Simulation summary

Compound  Symmetry  System  Method  Remark  Result
bare Ru(0001)  -  C atom (bonded to H and 2 C, and to 2 Ru of the surface; one of 2 alike) of intact adsorbed Pt(MeCp)Me3, coverage 0.99 per nm²  PBEsol ΔSCF on r2SCAN+rVV10 geometries  not checked against measurements; partly dissociated, with a bond stretched by over 18%; at best metastable, as a reacted form is lower  core-level C 1s binding-energy shift (relative to C bonded to H, 2 C and Pt in gaseous Pt(MeCp)Me3, 1.43, 1.43 and 2.33 Å from its heavy neighbours, after adding the adsorbate-free surface's work function) -0.24 eV
4H-SiC  -  hydrogen-silicon pair (H_i–Si_C), 4H polytype, charge +1, on the C site with 4 Si at 1.89 Å, atom: C with 4 Si at 1.85 to 1.90 Å, 3.1 Å from the defect  PBEsol ΔSCF on r2SCAN geometries  such values missed their lab check  C 1s binding energy shift with respect to the corresponding site in the pristine bulk 0.41 eV; C 1s binding energy minus its site-averaged value in the defect-free lattice 0.43 eV
C  Fd-3m  oxygen-magnesium pair (O_C–Mg_C), charge -2, atom: C with 3 C at 1.47 to 1.49 Å and 1 Mg at 1.85 Å, 1.8 Å from the defect  r2SCAN ΔSCF  such values missed their lab check  C 1s binding energy shift with respect to the pristine bulk -4.75 eV; initial-state term of ΔEB(C 1s) (defective minus perfect crystal) -4.85 eV; ΔEB(C 1s) due to final-state effects (vs. the pristine host) 0.10 eV
dried amorphous SiO2, with strained, exposed Si and 1.4 free OH per nm²  -  C atom (bonded to 3 H and C; 0.4 Å above the adsorbate-free surface's top heavy atom) of intact adsorbed SiMe3(NEt2), coverage 0.69 per nm²  r2SCAN ΔSCF on r2SCAN+rVV10 geometries  not checked against measurements; one small patch, and a learned potential made the glass; the surface is metastable, as it has a lower form  core-level C 1s binding-energy shift (relative to C bonded to 3 H and C in gaseous SiMe3(NEt2)) 0.28 eV; initial-state part of the C 1s shift (relative to C bonded to 3 H and C in gaseous SiMe3(NEt2)) 1.02 eV; final-state (screening) part of the C 1s shift (relative to C bonded to 3 H and C in gaseous SiMe3(NEt2)) -0.74 eV
bare monoclinic-phase HfO2 (001) substrate  -  C atom (in C2H6Al; bonded to 3 H and Al, and to Hf of the surface) of reacted AlMe3 (split into C2H6Al (on Hf and O) and CH3 (on Hf)), θ = 0.95 nm⁻²  HSE06 ΔSCF on r2SCAN+rVV10 geometries  not checked against measurements; the surface is metastable, as it has a lower form; other products may be lower  C 1s CLS (reference: C bonded to 3 H and Al in TMAl gas) -0.36 eV
pristine TiN (100) facet  -  C atom (bonded to 2 H, C and I) of intact adsorbed EtI, θ = 0.86 nm⁻²  RPBE ΔSCF on r2SCAN+rVV10 geometries  not checked against measurements  core-level C 1s binding-energy shift (relative to C bonded to 2 H, C and I in gaseous EtI, after adding the adsorbate-free surface's work function) -3.80 eV
a-Al2O3 with F coverage of 7.2 nm⁻²  -  C atom (bonded to 3 H and C; one of 2 alike) of intact adsorbed acetylacetone (enol), θ = 0.90 nm⁻²  r2SCAN ΔSCF on r2SCAN+rVV10 geometries  not checked against measurements; one small patch, and a learned potential made the glass; the surface is metastable, as it has a lower form  ΔBE(C 1s) vs. C bonded to 3 H and C in Hacac(g) (heavy neighbor at 1.50 Å) 0.71 eV; initial-state part of the C 1s shift (relative to C bonded to 3 H and C in gaseous Hacac, 1.50 Å from its heavy neighbour) 1.44 eV; final-state (screening) part of the C 1s shift (relative to C bonded to 3 H and C in gaseous Hacac, 1.50 Å from its heavy neighbour) -0.73 eV
pristine tungsten (110) substrate  -  C atom (in C6H18HfN3; bonded to 3 H and N; one of 6 alike) of the adsorbed product of the step Hf(NMe2)4 → Hf(NMe2)3* + NMe2*, θ = 0.88 nm⁻²  RPBE ΔSCF on r2SCAN+rVV10 geometries  not checked against measurements; the product may have lower forms  vacuum-referenced C 1s binding-energy shift (work function of the adsorbate-free surface added) vs. C bonded to 3 H and N in gas-phase tetrakis(dimethylamino)hafnium -0.77 eV
CoSi2(111) (bare, Si-Co-Si termination)  -  C atom (bonded to 2 H, N and C; one of 2 alike) of intact adsorbed SiH3(NEt2), θ = 0.91 nm⁻²  RPBE ΔSCF on r2SCAN+rVV10 geometries  not checked against measurements; at best metastable, as a reacted form is lower  core-level C 1s binding-energy shift (relative to C bonded to 2 H, N and C in gaseous SiH3(NEt2), after adding the adsorbate-free surface's work function) -0.56 eV
bare MgO(100)  -  C atom (bonded to 3 H and O) of intact adsorbed MeOH, coverage 0.71 per nm²  PBEsol ΔSCF on r2SCAN+rVV10 geometries  not checked against measurements  binding-energy shift of the C 1s XPS peak relative to C attached to 3 H and one O in gaseous methyl alcohol -1.19 eV
clean C54-TiSi2(001)  -  C atom (bonded to 3 F and C) of intact adsorbed CF3COOH, θ = 0.64 nm⁻²  r2SCAN ΔSCF on r2SCAN+rVV10 geometries  not checked against measurements; the thin slab distorts; the surface is metastable, as it has a lower form  C 1s core-level shift relative to C bonded to 3 F and one C in gas-phase CF3COOH after adding the work function of the adsorbate-free surface -2.84 eV; initial-state part of the C 1s XPS chemical shift relative to carbon with 3 F and one C as bonded neighbors in CF3COOH vapor (work function of the surface before adsorption added) -0.45 eV; final-state effect on the carbon 1s core-level shift from carbon bonded to 3 F and another C in an isolated CF3COOH molecule after vacuum-level alignment with the adsorbate-free surface's work function -2.39 eV
pristine molybdenum (110) substrate  -  C atom (in C10H14CuO4; bonded to H and 2 C, and to Mo of the surface) of the adsorbed product of the step Cu(acac)2 → Cu(acac)* + acac*, θ = 0.89 nm⁻²  RPBE ΔSCF on r2SCAN+rVV10 geometries  not checked against measurements; the product may have lower forms  shift in C 1s core ionisation energy (binding energy plus adsorbate-free surface work function) relative to carbon attached to 4 H in CH4 gas -2.22 eV
distorted form of the adsorbate-free c-TaN(100) surface  -  C atom (bonded to H and 2 C, and to Ta of the surface; C-C 1.40 to 1.43 Å, C-surface Ta 2.74 Å) of intact adsorbed aniline, θ = 0.65 nm⁻²  PBEsol ΔSCF on r2SCAN+rVV10 geometries  not checked against measurements; the thin slab distorts; the surface is metastable, as it has a lower form; the slab is probably too thin, so it may be 0.4 eV off  C 1s binding energy shift vs. gaseous aniline (reference C bonded to H and 2 C, bond lengths to non-H atoms 1.39 and 1.39 Å) after adding the work function of the surface without the adsorbate -1.64 eV
pristine rhodium (111) substrate  -  C atom (bonded to 2 O and C) of intact adsorbed EtCOOH, θ = 1.01 nm⁻²  r2SCAN ΔSCF on r2SCAN+rVV10 geometries  not checked against measurements  C 1s BE shift referenced to C with 2 O and one C as bonded neighbours in propanoic acid vapour, after addition of the adsorbate-free substrate's work function -2.21 eV; initial-state part of the C 1s shift (relative to C bonded to 2 O and C in gaseous EtCOOH, after adding the adsorbate-free surface's work function) 1.59 eV; final-state (screening) part of the C 1s shift (relative to C bonded to 2 O and C in gaseous EtCOOH, after adding the adsorbate-free surface's work function) -3.80 eV
pristine iridium (111) substrate  -  C atom (bonded to O and S, and to Ir of the surface) of intact adsorbed COS, θ = 0.98 nm⁻²  PBEsol ΔSCF on r2SCAN+rVV10 geometries  not checked against measurements; at best metastable, as a reacted form is lower  carbon 1s binding energy plus the work function of the adsorbate-free surface, relative to the 1s binding energy of carbon bonded to oxygen and sulfur in COS vapor -3.16 eV
ordered Hf0.5Zr0.5O2  Pc  carbon-carbon pair (C_O–C_O), polar orthorhombic phase, Hf and Zr in alternate (001) planes, charge 0, on the O site with 2 Hf at 2.12 to 2.24 Å and 2 Zr at 2.15 to 2.26 Å and the O site with 2 Hf at 2.13 to 2.25 Å and 2 Zr at 2.13 to 2.26 Å, atom: C with 1 C at 1.36 Å, 2 Zr at 2.19 to 2.23 Å and 2 Hf at 2.45 to 2.82 Å, part of the defect  HSE06 ΔSCF on r2SCAN geometries  such values missed their lab check  C 1s core-level binding energy shift relative to substitutional C on the O site in charge state -2 3.29 eV